Relaxed structures from a DFT study of B on Mg's site next to N on O's site in MgO (Fm-3m)

They can include metastable forms, forms that only their symmetry keeps from distorting, and reference structures, such as a clean host or a free molecule. Many lattices were held, and may come from another functional. Learned potentials proposed many of the starting structures, and made any amorphous part.

A supercell with the defect (1 B, 38 Mg, 1 N and 38 O atoms), relaxed in r2SCAN:
78
Lattice="-6.3057 4.2038 -6.3057 4.2038 6.3057 -6.3057 6.3057 -4.2038 -6.3057" pbc="T T T"
O 4.282 6.213 -17.106
O 2.145 6.305 -14.756
Mg 2.082 4.201 -14.71
O 4.199 4.222 -14.713
Mg 6.323 4.177 -14.691
Mg 2.022 2.079 -12.601
O 4.165 2.08 -12.61
Mg 6.265 2.101 -12.621
O 8.262 2.104 -12.615
O -0.011 2.255 -12.611
Mg 0.003 4.23 -12.617
O 2.11 4.229 -12.616
Mg 4.191 4.187 -12.605
O 6.281 4.211 -12.616
O -0.015 6.319 -12.619
Mg 2.119 6.295 -12.609
Mg 0.109 8.338 -12.633
B -1.474 9.994 -12.097
Mg 0.015 2.131 -10.588
Mg 8.385 2.094 -10.593
O 4.216 0.001 -10.49
Mg 6.301 -0.006 -10.506
O 8.426 0.004 -10.514
O -2.077 2.077 -10.518
O 2.103 2.115 -10.478
Mg 4.2 2.12 -10.506
O 6.282 2.098 -10.509
Mg -2.108 4.189 -10.507
O -0.003 4.225 -10.491
Mg 2.105 4.22 -10.504
O 4.202 4.193 -10.53
Mg 6.307 4.201 -10.529
O -2.107 6.308 -10.528
Mg 0.017 6.299 -10.48
O 2.09 6.304 -10.528
O 0.011 8.376 -10.471
Mg 2.208 0.018 -10.432
Mg -2.108 8.321 -10.421
O 4.19 6.306 -8.56
O 4.207 -2.1 -8.402
O 2.091 0.006 -8.406
Mg 4.233 -0.014 -8.384
O 6.309 0.029 -8.421
Mg -2.089 2.096 -8.44
O 0.01 2.071 -8.445
Mg 2.11 2.134 -8.396
O 4.202 2.144 -8.367
Mg 6.304 2.106 -8.438
Mg -4.282 4.189 -8.39
O -2.126 4.187 -8.401
Mg -0.005 4.211 -8.406
O 2.119 4.214 -8.382
O 6.312 4.177 -8.423
Mg 4.215 4.284 -8.436
O -4.204 6.306 -8.411
Mg -2.127 6.273 -8.388
O -0.035 6.297 -8.408
Mg 2.157 6.309 -8.35
Mg 6.309 -2.163 -8.348
Mg 0.011 0.001 -8.332
Mg 4.261 -2.161 -6.31
O 0.012 0.015 -6.304
Mg 2.115 -0.015 -6.298
O 4.19 0.007 -6.307
Mg 4.203 2.032 -6.302
O -2.081 2.086 -6.314
Mg 0.009 2.122 -6.303
O 2.134 2.149 -6.306
Mg -2.132 4.192 -6.302
O -0.029 4.188 -6.312
Mg 2.077 4.287 -6.299
N -4.41 4.129 -6.23
O 4.282 4.496 -6.213
Mg -0.002 0.009 -4.232
O 2.118 -0.004 -4.223
Mg -2.08 2.079 -4.178
O 0.005 2.119 -4.222
Mg 2.082 2.094 -4.201

A supercell with the defect (1 B, 38 Mg, 1 N and 38 O atoms), relaxed in HSE06:
78
Lattice="-6.3057 4.2038 -6.3057 4.2038 6.3057 -6.3057 6.3057 -4.2038 -6.3057" pbc="T T T"
O 4.285 6.211 -17.114
O 2.146 6.305 -14.757
Mg 2.082 4.201 -14.71
O 4.199 4.223 -14.713
Mg 6.323 4.177 -14.69
Mg 2.021 2.076 -12.6
O 4.165 2.079 -12.61
Mg 6.264 2.101 -12.621
O 8.259 2.105 -12.615
O -0.011 2.257 -12.612
Mg 0.003 4.23 -12.618
O 2.111 4.23 -12.616
Mg 4.19 4.187 -12.605
O 6.28 4.212 -12.616
O -0.016 6.319 -12.62
Mg 2.119 6.295 -12.61
Mg 0.111 8.338 -12.633
B -1.473 9.989 -12.091
Mg 0.016 2.132 -10.589
Mg 8.384 2.094 -10.594
O 4.216 0.001 -10.49
Mg 6.3 -0.006 -10.506
O 8.426 0.005 -10.514
O -2.076 2.076 -10.518
O 2.103 2.115 -10.478
Mg 4.199 2.12 -10.506
O 6.281 2.098 -10.509
Mg -2.108 4.188 -10.507
O -0.003 4.225 -10.49
Mg 2.105 4.22 -10.504
O 4.201 4.193 -10.531
Mg 6.306 4.201 -10.53
O -2.107 6.308 -10.529
Mg 0.017 6.299 -10.48
O 2.09 6.304 -10.529
O 0.011 8.377 -10.471
Mg 2.209 0.017 -10.433
Mg -2.108 8.32 -10.419
O 4.19 6.306 -8.561
O 4.207 -2.1 -8.402
O 2.09 0.006 -8.406
Mg 4.233 -0.014 -8.384
O 6.309 0.03 -8.421
Mg -2.088 2.096 -8.44
O 0.011 2.07 -8.446
Mg 2.11 2.135 -8.396
O 4.202 2.145 -8.366
Mg 6.304 2.106 -8.438
Mg -4.283 4.188 -8.388
O -2.127 4.186 -8.4
Mg -0.005 4.211 -8.406
O 2.119 4.215 -8.381
O 6.312 4.176 -8.424
Mg 4.215 4.285 -8.437
O -4.204 6.306 -8.411
Mg -2.127 6.272 -8.387
O -0.037 6.297 -8.409
Mg 6.309 -2.164 -8.347
Mg 0.012 0.001 -8.33
Mg 2.158 6.308 -8.35
Mg 4.261 -2.162 -6.31
O 0.012 0.015 -6.304
Mg 2.115 -0.015 -6.298
O 4.189 0.007 -6.307
Mg 4.203 2.031 -6.302
O -2.081 2.085 -6.315
Mg 0.009 2.122 -6.303
O 2.135 2.151 -6.306
Mg -2.133 4.192 -6.302
O -0.03 4.187 -6.313
Mg 2.075 4.288 -6.298
N -4.413 4.127 -6.23
O 4.285 4.503 -6.21
Mg -0.001 0.009 -4.232
O 2.119 -0.004 -4.224
Mg -2.08 2.078 -4.178
O 0.005 2.119 -4.222
Mg 2.082 2.094 -4.201

A supercell with the defect (1 B, 38 Mg, 1 N and 38 O atoms), relaxed in PBEsol:
78
Lattice="-6.3057 4.2038 -6.3057 4.2038 6.3057 -6.3057 6.3057 -4.2038 -6.3057" pbc="T T T"
O 4.276 6.218 -17.109
O 2.144 6.304 -14.756
Mg 2.082 4.199 -14.709
O 4.2 4.222 -14.712
Mg 6.324 4.178 -14.691
Mg 2.025 2.078 -12.6
O 4.165 2.081 -12.61
Mg 6.266 2.1 -12.62
O 8.267 2.104 -12.615
O -0.011 2.249 -12.611
Mg 0.002 4.228 -12.616
O 2.111 4.228 -12.615
Mg 4.192 4.188 -12.605
O 6.283 4.212 -12.615
O -0.015 6.319 -12.619
Mg 2.119 6.295 -12.61
Mg 0.107 8.34 -12.631
B -1.483 10.001 -12.103
Mg 0.015 2.128 -10.587
Mg 8.387 2.094 -10.591
O 4.217 0.001 -10.491
Mg 6.302 -0.007 -10.507
O 8.426 0.003 -10.513
O -2.078 2.077 -10.517
O 2.103 2.114 -10.478
Mg 4.2 2.12 -10.505
O 6.283 2.097 -10.509
Mg -2.107 4.188 -10.507
O -0.003 4.224 -10.491
Mg 2.105 4.219 -10.503
O 4.202 4.193 -10.529
Mg 6.307 4.2 -10.528
O -2.106 6.307 -10.529
Mg 0.017 6.299 -10.481
O 2.09 6.305 -10.527
O 0.008 8.38 -10.475
Mg 2.206 0.017 -10.435
Mg -2.108 8.322 -10.422
O 4.19 6.306 -8.554
O 4.206 -2.099 -8.403
O 2.091 0.006 -8.406
Mg 4.232 -0.013 -8.385
O 6.309 0.026 -8.42
Mg -2.089 2.097 -8.438
O 0.01 2.07 -8.446
Mg 2.109 2.133 -8.397
O 4.203 2.144 -8.367
Mg 6.306 2.105 -8.437
Mg -4.28 4.189 -8.389
O -2.126 4.187 -8.401
Mg -0.004 4.21 -8.406
O 2.118 4.213 -8.382
O 6.312 4.176 -8.422
Mg 4.215 4.283 -8.433
O -4.202 6.306 -8.41
Mg -2.126 6.274 -8.389
O -0.034 6.297 -8.409
Mg 2.157 6.308 -8.351
Mg 6.309 -2.163 -8.347
Mg 0.011 0 -8.337
Mg 4.26 -2.161 -6.31
O 0.012 0.015 -6.305
Mg 2.115 -0.014 -6.298
O 4.19 0.005 -6.306
Mg 4.203 2.037 -6.302
O -2.081 2.087 -6.314
Mg 0.009 2.121 -6.304
O 2.134 2.15 -6.305
Mg -2.136 4.193 -6.302
O -0.029 4.188 -6.313
Mg 2.078 4.285 -6.299
N -4.41 4.132 -6.234
O 4.276 4.498 -6.218
Mg -0.001 0.008 -4.23
O 2.119 -0.004 -4.222
Mg -2.08 2.08 -4.179
O 0.006 2.118 -4.22
Mg 2.083 2.093 -4.2

A supercell with the defect (1 B, 38 Mg, 1 N and 38 O atoms), relaxed in RPBE:
78
Lattice="-6.3057 4.2038 -6.3057 4.2038 6.3057 -6.3057 6.3057 -4.2038 -6.3057" pbc="T T T"
O 4.271 6.222 -17.104
O 2.144 6.303 -14.757
Mg 2.083 4.198 -14.709
O 4.201 4.222 -14.713
Mg 6.324 4.179 -14.691
Mg 2.025 2.077 -12.6
O 4.164 2.081 -12.61
Mg 6.268 2.1 -12.62
O 8.275 2.105 -12.616
O -0.012 2.24 -12.612
Mg 0.001 4.226 -12.616
O 2.11 4.226 -12.615
Mg 4.192 4.189 -12.605
O 6.285 4.212 -12.615
O -0.015 6.319 -12.619
Mg 2.119 6.295 -12.611
Mg 0.106 8.342 -12.63
B -1.485 10.003 -12.105
Mg 0.014 2.124 -10.586
Mg 8.389 2.095 -10.59
O 4.217 0.002 -10.493
Mg 6.303 -0.007 -10.507
O 8.427 0.003 -10.513
O -2.079 2.078 -10.516
O 2.103 2.113 -10.479
Mg 4.2 2.119 -10.505
O 6.284 2.097 -10.509
Mg -2.107 4.188 -10.507
O -0.003 4.222 -10.492
Mg 2.105 4.218 -10.503
O 4.202 4.194 -10.528
Mg 6.308 4.201 -10.527
O -2.105 6.307 -10.529
Mg 0.017 6.298 -10.482
O 2.09 6.305 -10.526
O 0.008 8.381 -10.477
Mg 2.205 0.016 -10.437
Mg -2.107 8.323 -10.423
O 4.189 6.307 -8.545
O 4.204 -2.097 -8.405
O 2.09 0.007 -8.407
Mg 4.232 -0.011 -8.385
O 6.31 0.025 -8.42
Mg -2.09 2.097 -8.437
O 0.01 2.07 -8.448
Mg 2.109 2.132 -8.397
O 4.203 2.145 -8.367
Mg 6.307 2.104 -8.436
Mg -4.28 4.19 -8.387
O -2.128 4.187 -8.4
Mg -0.004 4.208 -8.406
O 2.117 4.212 -8.383
O 6.312 4.177 -8.42
Mg 4.215 4.282 -8.429
O -4.202 6.306 -8.41
Mg -2.124 6.275 -8.389
O -0.032 6.297 -8.409
Mg 2.155 6.309 -8.352
Mg 6.308 -2.163 -8.347
Mg 0.011 0 -8.343
Mg 4.259 -2.161 -6.311
O 0.013 0.015 -6.305
Mg 2.115 -0.012 -6.298
O 4.19 0.005 -6.306
Mg 4.204 2.042 -6.302
O -2.08 2.088 -6.314
Mg 0.01 2.12 -6.305
O 2.134 2.15 -6.305
Mg -2.137 4.194 -6.302
O -0.029 4.188 -6.313
Mg 2.08 4.284 -6.3
N -4.412 4.134 -6.236
O 4.271 4.494 -6.222
Mg -0.001 0.008 -4.228
O 2.118 -0.004 -4.22
Mg -2.079 2.081 -4.18
O 0.006 2.118 -4.219
Mg 2.083 2.093 -4.199
